Task: estimate the DFT-HSE06 result for a hydrogen–yttrium defect pair (Hᵢ–Y_Al) in wurtzite aluminum nitride [#186] (charge 0, spin 1/2, about Cs symmetry, nucleus: N with 4 Al at 1.88 to 1.91 Å, 2.27 Å from the atom with the most spin) (remark: this charge is never the stable one).
Answer: isotropic ¹⁴N hfcc 10.6 MHz, dipolar hyperfine coupling T of ¹⁴N (A∥ = A_iso + 2T) 3.87 MHz, e²Qq/h (¹⁴N) -0.09 MHz, Voronoi atomic spin population ρ 0.070 electrons, site-projected net spin of s character (PAW sphere) 0.005 electrons and integrated p spin density inside the atomic PAW sphere 0.049 electrons

Q: What does DFT-HSE06 give for a magnesium–calcium defect pair (MgGa–CaGa) in wurtzite gallium nitride [#186] (charge -1, spin 1/2, about Cs symmetry, nucleus: N with 2 Ga at 1.93 Å, 1 Mg at 2.09 Å and 1 Ca at 2.23 Å, with the most spin)?
A: The isotropic ¹⁴N hfcc is 25.2 MHz, the dipolar hyperfine coupling T of ¹⁴N (A∥ = A_iso + 2T) is 37.2 MHz, the e²Qq/h (¹⁴N) is 4.79 MHz, the asymmetry of the EFG tensor is 0.49, the Voronoi atomic spin population ρ is 0.803 electrons and the site-projected net spin of s character (PAW sphere) is 0.019 electrons.